Computed values

alpha-quartz silicon dioxide in P3_221, #154, interstitial N atom (N_i), charge 0, spin 1/2, about C1 symmetry, nucleus: Si with 4 O at 1.61 Å, 3.73 Å from the atom with the most spin
functional: r²SCAN on HSE06 geometries
net spin on the atom (in its Voronoi cell): 0.000 electrons

diamond cubic Si in Fd-3m, C on Si's site next to interstitial F, charge 0, spin 1/2, about Cs symmetry, nucleus: Si with 1 F at 1.75 Å and 3 Si at 2.33 Å, 3.54 Å from the atom with the most spin
functional: PBEsol on HSE06 geometries
remark: this charge is never the stable one; probably depends on the cell's size
net spin on the atom (in its Voronoi cell): 0.009 electrons

monoclinic hafnia, interstitial Ta atom (Ta_i), charge 0, spin 1/2, about C1 symmetry, nucleus: Hf with 7 O at 2.07 to 2.30 Å and 1 Ta at 2.60 Å, 2.6 Å from the atom with the most spin
functional: DD-PBE0 on HSE06 geometries
net spin on the atom (in its Voronoi cell): 0.084 electrons

β-silicon nitride in P6_3/m, #176, Si-on-N antisite (Si_N), charge +2, spin 1/2, on the N site with 3 Si at a mean 1.73 Å, about C1 symmetry, nucleus: Si with 3 N at 1.70 to 1.72 Å and 1 Si at 2.22 Å, 2.22 Å from the atom with the most spin
functional: HSE06
net spin on the atom (in its Voronoi cell): 0.033 electrons
net s spin on the atom (in its PAW sphere): 0.002 electrons
net p spin on the atom (in its PAW sphere): 0.011 electrons
net d spin on the atom (in its PAW sphere): 0.006 electrons